formula; symmetry; case; theory; remark; result
reaction 1/2 [CoCl2]2(g) + 8 SiH2Cl2(g) → CoSi2(s) + 6 SiHCl3(g) + 5 H2(g); -; -; r²SCAN+rVV10//rev-vdW-DF2; this method missed its lab check, putting depositions too far uphill; "electronic reaction energy -3.73 eV; reaction free energy with each gas at 1 bar (200 °C) -4.55 eV; reaction free energy with each gas at 1 bar (300 °C) -4.68 eV; reaction free energy with each gas at 1 bar (400 °C) -4.83 eV"
the aqueous oxidation of the Si-Si bond of SiH-Si at a corner of a ten-atom cage cut from silicon and capped with H, as on a (111) face (a cluster model of silicon) by H2O2; -; 3 further explicit waters, etchant at 1 mol/L, one-step oxidation; LC-ωPBE-D3(BJ)/SMD//B3LYP-D4; this method missed its lab check; "Gibbs energy of the reactant complex relative to the separated reactants (25 °C) 29.1 kJ/mol; Gibbs energy of the transition state relative to the separated reactants (2 Si-O bonds form, Si-Si breaks and O-O breaks, 25 °C) 139.3 kJ/mol; Gibbs energy of the product complex relative to the separated reactants (25 °C) -428.6 kJ/mol"
CF adsorbed on bare NiSi(010), in the setting Pnma, whose b is the shortest axis; -; coverage 0.89 per nm², intact; r²SCAN+rVV10; "not checked against measurements; the thin slab distorts; the surface is metastable, as it has a lower form; a bond of the surface opens"; adsorption energy (negative if bound) -4.48 eV
interstitial H in amorphous In-Ga-Zn-O with an In:Ga:Zn atomic ratio of 5:1:6; -; 162-atom model no. 7; r²SCAN + transition-state theory; "a learned potential made the glass; the activation energy is too high, to judge by measurements"; "activation energy of the defect's diffusivity (charge +1, 100 to 400 °C) 1.08 eV; log10 of the diffusivity's Arrhenius prefactor in cm²/s (charge +1, 100 to 400 °C) -1.5"
4H-SiC; P63mc; substitutional manganese impurity at the silicon site, 4H polytype, charge +1, spin 1, on the hexagonal site of Si, about C3v symmetry, nucleus: Si with 4 C at 1.87 to 1.90 Å, 3.11 Å from the atom with the most spin, mean of 3 alike; PBEsol on HSE06 geometries; may be spin-contaminated; net spin on the atom (in its Voronoi cell) 0.011 electrons
hydroxylated monoclinic ZrO2(-111), with 4.5 bridging OH per nm²; -; "surface Zr atom (bonded to 6 O, and to S of the adsorbate; 1.2 Å below the adsorbate-free surface's top heavy atom) beside reacted PhSH (split into C6H5S (on Zr) and H (on O)), coverage 0.75 per nm²"; r²SCAN+rVV10; other products may be lower; "shortest bond length Zr-O 2.07 Å; longest bond length Zr-O 2.27 Å; bond length Zr-S (to the adsorbate) 2.73 Å"
surface-hydroxylated m-HfO2(-111) (2.3 OH_t and 2.3 OH_br per nm²); -; "Br atom (bonded to H, and to Hf of the surface; donating an H bond to O) of intact adsorbed HBr, at a coverage of 0.76/nm²"; r²SCAN ΔSCF on r²SCAN+rVV10 geometries; "not checked against measurements; at best metastable, as a reacted form is lower"; "core-level Br 3d5/2 binding-energy shift (relative to Br bonded to H in gaseous HBr) -2.33 eV; initial-state part of the Br 3d5/2 shift (relative to Br bonded to H in gaseous HBr) -0.36 eV; final-state (screening) part of the Br 3d5/2 shift (relative to Br bonded to H in gaseous HBr) -1.97 eV"
amorphous phase of In-Ga-Zn-O with 1:3:2 cation stoichiometry; -; "O atom (bonded to 1 In, 1 Ga and 1 Zn; 3.19 Å from the defect) at an O vacancy (charge 0; the missing O was bonded to 2 Ga and 1 Zn; nearest metals Ga at 1.5 Å, Ga at 1.8 Å, Zn at 2.7 Å, Ga at 3.4 Å and Zn at 3.5 Å)"; DFT (r2SCAN); "not checked against measurements; a learned potential made the glass; with the core hole its sign may differ"; "initial-state O 1s binding-energy shift (relative to its element's mean in the defect-free film) -0.04 eV; initial-state O 1s binding-energy shift (relative to the same atom without the defect) 0.09 eV"
Sb in place of one Si atom in the top plane of the Si-terminated MnP-type RhSi(011) surface; -; lattice constants ordered b < a < c; r²SCAN+rVV10 on rescaled rev-vdW-DF2 geometries; the same calculation in rev-vdW-DF2 missed its lab check on pure metals; "substitution energy (Sb taken from gaseous SbH3 minus 3/2 H2, Si returned to solid Si) -1.63 eV; segregation energy (from the like site 4.2 Å deep, negative if this site is favored) -1.68 eV"
isolated neutral Be–Nb atom pair; -; state: lowest found, energy reference: free atoms; scalar-relativistic PBE0; not checked against measurements; "interaction energy (0.1 Å apart) 11189.8 eV; interaction energy (0.125 Å apart) 7713.2 eV; interaction energy (0.15 Å apart) 5572.8 eV; interaction energy (0.2 Å apart) 3245.4 eV; interaction energy (0.25 Å apart) 2106.6 eV; interaction energy (0.3 Å apart) 1445.0 eV"
a-SiOCN (11 at.% H, Si40O40N18C10H14 supercell); -; reaction Si-N + HCl → Si-Cl + H-N of one molecule with one Si-N bond, at one 1.72 Å bond picked for a low transition state, with the attacked Si bonded to 1 O and 3 N, and the leaving N to 1 H and 2 Si at angles of 116° and 116° to the bond, with the molecule beside it, before it reacts; r²SCAN+rVV10; the glass is a bond-switching model; "Bader charge of the attacked Si 3.14 e; Bader charge of the leaving N -1.98 e; Bader charge of the molecule's Cl -0.40 e; Bader charge of the transferred H 0.38 e"
fcc Cu Σ9 (114)[1-10] symmetrical tilt grain boundary with Ti impurity; -; substituting for Cu on the boundary plane, one solute atom per 1.08 nm²; DFT (r2SCAN); this method missed its lab check; segregation energy from a substitutional site in bulk Cu (negative if bound) 0.02 eV
amorphous SiO2 with 4.1 OH per nm²; -; band of the O-H stretch of hydrogen-bonded OH bonded to Si (one mode per cell) at the reacting site before the step O-H* + O-HfCl3* → (O)2HfCl2* + HCl (earlier: HfCl4 binds at O-H and loses Cl as HCl), 1.5 nm² cell; DFT (PBEsol); "such values missed their lab check in r2SCAN+rVV10; one small patch, and a learned potential made the glass"; harmonic wavenumber 3316 cm-1
gaseous TiCpF; -; name: (cyclopentadienyl)fluorotitanium; B2GP-PLYP-D3(BJ)//ωB97X-D3(BJ); the singlet is spin-contaminated, so the true gap is probably about twice this; electronic energy of the singlet relative to the triplet 0.32 eV
reaction Al(CH3CH(CH3)O)(CH3)* → Al(CH3CH(CH3)O)* + CH3* on Al-terminated γ-TiAl(110); -; -; harmonic transition-state theory on r²SCAN+rVV10//rev-vdW-DF2; "the same calculation in rev-vdW-DF2 missed its lab check on barriers; the slab's lower magnetic state isn't used"; "log10 of the forward rate constant in s⁻¹ (200 °C) 2.7; log10 of the forward rate constant in s⁻¹ (300 °C) 4.4; log10 of the forward rate constant in s⁻¹ (400 °C) 5.7; log10 of the backward rate constant in s⁻¹ (300 °C, per site at unit coverages) 11.7"
V_O+2H complex in a-InZnO (In:Zn = 1:3); -; mean over sites, Fermi level at the conduction band minimum, against ½O2 and ½H2; HISS; "a learned potential made the glass; not checked against measurements"; "formation energy (charge +2) 3.00 eV; formation energy (charge 0) 3.94 eV"
wet-etch step in which aqueous F⁻ together with NH4⁺ breaks the Si-O bond of Si(OH)2F-OSi(OH)3 (cluster model for SiO2); -; 1 M pre-complexed etchant, +3 explicit H2O, associative route; ωB97M-V/SMD//B3LYP-D4; this method missed its lab check; "Gibbs energy of the reactant complex relative to the separated reactants (25 °C) -6.4 kJ/mol; Gibbs energy of the first transition state relative to the separated reactants (Si-F forms, 25 °C) 15.6 kJ/mol; Gibbs energy of the intermediate relative to the separated reactants (adduct, 25 °C) -9.1 kJ/mol; Gibbs energy of the second transition state relative to the separated reactants (Si-O breaks, 25 °C) 50.2 kJ/mol; Gibbs energy of the product complex relative to the separated reactants (25 °C) 14.6 kJ/mol"
polar Pca2_1 Hf0.5Zr0.5O2(001) slab between the C faces of two TiC(111) electrodes shorted together; -; 8 cation planes thick, ordered alloy, rock-salt TiC strained to fit the film, single domain, polarization counted from cubic fluorite, at the interface that the polarization points toward; r²SCAN+rVV10; "not checked against measurements; an electrode reconstructed; an interface reacted; the film reconstructed here"; "areal density of contacts from the film's O to the electrode's Ti 11.4 per nm²; shortest length of contacts from the film's O to the electrode's Ti 2.03 Å; mean length of contacts from the film's O to the electrode's Ti 2.07 Å; areal density of contacts from the film's Hf to the electrode's C 13.9 per nm²; shortest length of contacts from the film's Hf to the electrode's C 2.26 Å; mean length of contacts from the film's Hf to the electrode's C 2.60 Å"
non-crystalline MgSiO3; -; reaction Mg-O + HF → Mg-F + H-O of one molecule with one Mg-O bond, at one 3.05 Å bond picked as typical, with the attacked Mg bonded to 5 O, and the leaving O to 2 Si at angles of 77° and 149° to the bond; PBE0-D3(BJ) on r²SCAN+rVV10 geometries; a learned potential made the glass; "theoretical gap of the cell at Γ (before the molecule comes) 5.89 eV; theoretical gap of the cell at Γ (with the molecule beside it, before it reacts) 6.25 eV"
first transition state in the aqueous cleavage of the Si-Si bond of Si(SiH3)(OH)2-SiH3 (a cluster model of silicon) by water (helped by H3PO4); -; "3 further explicit waters, etchant at 1 mol/L, direct path with no adduct; at this point: Si-O forms, Si-Si breaks and H transfer"; B3LYP-D4/C-PCM; -; "Si-Si distance (bond to the leaving group) 3.209 Å; magnitude of the imaginary frequency 66 cm-1; Si-O distance (forming bond) 1.692 Å; angle between the forming bond and the bond to the leaving group 175 degrees"
the gas-phase dissociative electron attachment e⁻ + MnOCl2 → MnOCl + Cl⁻; -; -; ωB97M-V//ωB97X-D3(BJ); "not checked against measurements; spin-contaminated"; thermochemical threshold energy at 0 K -0.89 eV
w-AlN; -; substitutional zinc impurity at the aluminum site, overall spin moment 2 μB when the defect charge is +1, 1 μB when it is 0; DD-r²SCAN; such values missed their lab check; emission width at 0 K (electron capture at charge +1) 0.49 eV
clean RuAl(110) slab; -; "surface Ru atom (bonded to H, 6 Al and 4 Ru; 0.1 Å above the adsorbate-free surface's top heavy atom; one of 2 alike) beside intact adsorbed SiMe3(NHSiMe3), at a coverage of 1.00/nm²"; RPBE ΔSCF on r²SCAN+rVV10 geometries; "its lab check passed, but had no case like this; its calibration, in a metal, may not carry over; at best metastable, as a reacted form is lower"; core-level Ru 3d5/2 binding energy (from the Fermi level, calibrated to one measured line) 278.64 eV
dissociation of adsorbed CCHCHCHCC into adsorbed CCHCCHCC and H on Ru(10-15); -; -; rev-vdW-DF2; "this method missed its lab check; the barrier may be far too high, as the path may not begin at the reactant's lowest pose"; activation barrier from the adsorbed reactant 1.48 eV
Al(Me-amd)(C2H5)2/IrAl(110) (Al/Ir termination); -; Me-amd: N,N'-dimethylacetamidinate; rev-vdW-DF2; -; "shortest bond from adsorbate Al to surface Ir 2.45 Å; shortest bond from adsorbate Al to surface Al 2.75 Å; shortest bond from adsorbate C to surface Ir 2.24 Å; shortest bond from adsorbate N to surface Al 2.00 Å; longest Al-C bond length within the adsorbate 2.47 Å; longest C-C bond length within the adsorbate 1.53 Å"
isolated neutral Ca–Sb atom pair; -; state: lowest found, energy reference: free atoms; scalar-relativistic LDA; not checked against measurements; "interaction energy (0.25 Å apart) 10473.4 eV; interaction energy (0.3 Å apart) 6863.6 eV; interaction energy (0.35 Å apart) 4625.7 eV; interaction energy (0.4 Å apart) 3246.8 eV; interaction energy (0.45 Å apart) 2357.0 eV; interaction energy (0.5 Å apart) 1763.5 eV"
extra H atom at an interstitial site near the amorphous HfO2/amorphous InGa3Zn2O8 interface; -; distance to interface 1 = 0.2 Å, in a-InGa3Zn2O8, CN(O) = 1 at q = +1, CN(Hf) = 1 and CN(Zn) = 1 at q = -1; DFT (r2SCAN); "one site in one model; the same calculation in HSE06 missed its lab check"; effective correlation energy U (charge 0) -3.18 eV
Mo3Al; Pm-3n; 0.2 at.% excess Mo; RPBE + transition-state theory with r²SCAN vibrations; "the same calculation in r2SCAN missed its lab check on diffusion in compounds; a lower path may exist"; "Arrhenius activation energy at 300 °C of the net-transport (not tracer) diffusivity of Mo 4.69 eV; log10 of the net-transport (not tracer) diffusivity of Mo in cm²/s at 100 °C -63.3; log10 of the net-transport (not tracer) diffusivity of Mo in cm²/s at 300 °C -41.2; log10 of the net-transport (not tracer) diffusivity of Mo in cm²/s at 400 °C -35.1"
GaN; P63mc; substitutional Si on the Ga site at a pure-screw threading dislocation (b = c), screw dislocation, b = [0001], line parallel to b, lowest-energy core configuration found, 1 defect per 10.4 Å of dislocation length; HSE06 on r²SCAN geometries; not checked against measurements; "most stable charge state (at the core, Fermi level at mid-gap) 1 e; most stable charge state (in the bulk, Fermi level at mid-gap) 1 e; transition level above the bulk valence band (+1/-1, at the core) 2.64 eV"
the reaction C2H2* → 2 CH* on Si-terminated tetragonal MoSi2(112) precovered with 7.3 Si per nm²; -; 1.24 nm² cell; harmonic transition-state theory on rev-vdW-DF2; "this method missed its lab check on clean surfaces' barriers; the surface itself rearranges; the layer rearranges into a lower form than its reference; the barrier may be too high, as the path starts above the reactants' lowest state; counts from the reactant's rearranged layer; the top may be too high, as its layer is in a higher form than the reactant's; the search may have missed a lower arrangement of the layer"; "log10 of the forward rate constant in s⁻¹ (200 °C) -6.5; log10 of the forward rate constant in s⁻¹ (300 °C) -3.1; log10 of the forward rate constant in s⁻¹ (400 °C) -0.7"
periodic stack of TiO2 and SnO2 (100) layers sharing one rutile lattice; -; alternating 3 and 1 cation layers, zero stress, space group P2, axes of the ideal rutile cell; DFT (PBEsol); not checked against measurements; "lattice constant a 4.648 Å; lattice constant b 4.641 Å; lattice constant c 3.012 Å; volume per formula unit 32.48 Å³; largest deviation of a cell angle from 90° 0.1 degrees"
(111)-oriented silicon in which every top surface atom carries one H atom; -; etch step (*Si)GeH2(OH) → *Si(OH) + GeH2(g) (GeH2 leaving), computational cell spanning 1.15 nm² in the surface plane; RPBE//r²SCAN+rVV10; r2SCAN+rVV10 missed its lab check on desorption; reaction energy (to the separated products) 1.09 eV